Computed values

We ran MACE-MPA-0 (machine-learned potential) on ordered Mg₀.₇₅Zn₀.₂₅O in I4/mmm, #139 and found that its atomic volume is 10 Å³ per atom.